First-principles data

1. CISb [Pmmn]: HSE06+D3 calculated min. direct gap 2.648 eV, hole effective mass m<sub>h</sub>* harmonically averaged over directions 1.145 m₀
2. C<sub>4</sub>H<sub>7</sub>BrClNS<sub>2</sub> [Cc], under 2 GPa: B3LYP calculated min. direct gap 3.948 eV
3. RaNiCl<sub>6</sub> [R-3m]: r2SCANh calculated min. direct gap 0.951 eV
4. BaBiSe<sub>2</sub>F [P4/nmm], ε_[110] = +1%, uniaxial: GW (G0W0@r2SCAN) calculated min. direct gap 1.131 eV
5. germyl chloride [Cmc2<sub>1</sub>], under 4 GPa: HSE06+D3 calculated min. direct gap 6.040 eV
6. Tl<sub>2</sub>NaSbO<sub>4</sub> [I-4]: HSE06 hybrid DFT calculated min. direct gap 3.295 eV
7. C<sub>12</sub>H<sub>18</sub>Cd<sub>2</sub>Cl<sub>4</sub>N<sub>6</sub>S<sub>2</sub> [P-1]: PBEsol+D3(BJ) calculated min. direct gap 3.150 eV
8. BaYAgTe3 [Cmcm]: HSE06 hybrid DFT calculated min. direct gap 1.619 eV
9. InYAl<sub>2</sub>N<sub>4</sub> [P3m1]: evGW@r2SCAN calculated min. direct gap 2.657 eV
10. C<sub>14</sub>H<sub>30</sub>Cl<sub>2</sub>N<sub>4</sub>O<sub>8</sub> [P1], under 4 GPa: r2SCAN-L calculated min. direct gap 4.834 eV
11. stannite Cu<sub>2</sub>HgGeS<sub>4</sub> [I-42m], +2% equibiaxial strain in (100), other strain components zero: HSE12+SOC calculated min. direct gap 1.501 eV, E<sub>strain</sub> 7.394 meV per atom, mean in-plane stress σ<sub>∥</sub> (positive = tensile) 2.814 GPa [experiment: unstrained Cu2HgGeS4 (high-temperature orthorhombic, Pmn21): band gap 1.6 eV]
12. SrPtF<sub>6</sub> [Fm-3m]: DSH calculated min. direct gap 9.271 eV